Calculated properties

[rev-vdW-DF2] In₂Ga₄PSb₅ (No. 156), neutral vacancy on the antimony sublattice (site 5 of 5), supercell of 48 atoms (remark: doubtful: the moment doesn't fit the electron count, so bands are partly filled on this k-mesh): net spin magnetic moment per cell = 0.555 Bohr magnetons, maximum site-projected spin moment = 0.028 Bohr magnetons
[TASK] TiSi₃O₈ (No. 5), neutral vacancy on the silicon sublattice (site 1 of 2), supercell of 24 atoms: net spin magnetic moment per cell = 2 Bohr magnetons, maximum site-projected spin moment = 0.759 Bohr magnetons
[DFT (LDA)] cesium sodium yttrium chloride (No. 225), neutral vacancy on the chlorine sublattice, supercell of 30 atoms: net spin magnetic moment per cell = 1 Bohr magnetons, maximum site-projected spin moment = 0.618 Bohr magnetons
[mBEEF] La₃AgO₆ (lanthanum silver oxide) (No. 10), substitutional radium on the lanthanum site (6-fold site), 1/12 substitution: net spin magnetic moment per cell = 0.956 Bohr magnetons, maximum site-projected spin moment = 0.112 Bohr magnetons
[DFT-r2SCAN] In2AsSb (Pmc21), neutral Sb vacancy, 32-atom cell (remark: doubtful: the moment doesn't fit the electron count, so bands are partly filled on this k-mesh): net spin magnetic moment per cell = 0.750 Bohr magnetons, maximum site-projected spin moment = 0.133 Bohr magnetons
[DFT-r2SCAN] zinc-blende ZnS (F-43m), Co substituting for Zn, 1 in 27: net spin magnetic moment per cell = 3 Bohr magnetons, maximum site-projected spin moment = 2.421 Bohr magnetons
[r²SCAN+rVV10] H₂MnAsO₅ (No. 15), neutral antisite arsenic on the manganese sublattice, supercell of 36 atoms (remark: not the ground state): net spin magnetic moment per cell = 12 Bohr magnetons, maximum site-projected spin moment = 3.432 Bohr magnetons
[DFT-r2SCAN] ScGe2TaO8 (I-4m2), neutral H interstitial, 24-atom cell: net spin magnetic moment per cell = 1 Bohr magnetons